Calculated properties

WSi₂(110)/w-GaN(0001)/WSi₂(110) heterostructure under short-circuit boundary conditions, 8 cation planes thick, tetragonal WSi2 strained to fit the film, abrupt single-domain model | r2SCAN+rVV10 (remark: not checked against measurements; the electrode is strained by up to 6.1%; an electrode reconstructed) | out-of-plane polarization in the film's middle as a share of the bulk's: 101 %
a shorted capacitor of tetragonal (P4mm) KNbO3 (001) between TiC(001) electrodes, 17 cation planes thick, ending in NbO2, rock-salt TiC strained to fit the film, abrupt single-domain model | r2SCAN+rVV10 (remark: not checked against measurements; the electrode is strained by up to 8.1%; carriers spilled into the film in r2SCAN+rVV10, so barriers and fields reflect a pinned band edge, not the interface) | out-of-plane polarization in the film's middle as a share of the bulk's: 80 %